{"formula": "yttrium bismuth sulfide (Y₆Bi₅S)", "sg": "C2/m", "xc": "r2SCAN meta-GGA", "formation energy [eV/atom]": -1.29}
{"formula": "lithium niobate-type FeTiO₃", "experimental value": "FeTiO3 (ilmenite, R-3): formation enthalpy = -1231.3 kJ/mol (298 K)", "xc": "r2SCAN meta-GGA", "formation energy [eV/atom]": -2.56}
{"formula": "SrGeCl₆", "sg": "Fm-3m", "xc": "r2SCAN meta-GGA", "calculated smallest direct gap [eV]": 2.094}
{"formula": "Mg2Pb2Zn3S7", "sg": "Cm", "xc": "GW (G0W0@r2SCAN)", "calculated smallest direct gap [eV]": 2.643}